Calculated properties

the gas-phase ligand exchange SnH(CH3)3 + SiH4 → SnH2(CH3)2 + SiH3CH3 by r2SCAN-D4//ωB97X-D3(BJ) (remark: not checked against measurements) => enthalpy of reaction at 298 K -18.5 kJ/mol
gas-phase reaction MoH2Cp2 + Si(NH2)4 → MoH(NHSi(NH2)3)Cp2 + H2, second reactant: a molecular model of an amino group; surface modeled: silicon nitride by PW6B95-D3(BJ)//ωB97X-D3(BJ) (remark: not checked against measurements) => enthalpy of reaction at 298 K 51.1 kJ/mol